{"compound": "rutile germanium dioxide", "space_group": "P4_2/mnm", "system": "As interstitial", "method": "hybrid DFT (HSE06)", "remark": "the guest may have taken a host atom's site", "shortest As–O separation, defect charge +5 [angstrom]": 1.76}
{"compound": "HfO2", "space_group": "Pca21", "system": "As on O's site, on the 4a site with 3 Hf + 1 O neighbours at a mean 2.21 Å", "method": "DD-RSH-CAM", "shortest As–O separation, defect charge +5 [angstrom]": 1.76, "distance of the As atom from the lattice site, charge +5 [angstrom]": 1.31, "shortest As–O separation, defect charge +3 [angstrom]": 1.80, "distance of the As atom from the lattice site, charge +3 [angstrom]": 1.01, "shortest As–O separation, defect charge +1 [angstrom]": 1.93, "distance of the As atom from the lattice site, charge +1 [angstrom]": 0.18}
{"compound": "ZnInGaO4 (indium gallium zinc oxide)", "space_group": "R3m", "system": "As interstitial", "method": "DFT (r2SCAN)", "shortest As–O separation, defect charge +3 [angstrom]": 1.82, "shortest As–O separation, defect charge +1 [angstrom]": 1.88}
{"compound": "rhombohedral barium titanate", "space_group": "R3m", "system": "As interstitial", "method": "DFT (r2SCAN)", "shortest As–O separation, defect charge +5 [angstrom]": 1.75, "shortest As–O separation, defect charge +3 [angstrom]": 1.76, "shortest As–O separation, defect charge +1 [angstrom]": 1.86, "shortest As–O separation, defect charge -1 [angstrom]": 1.75}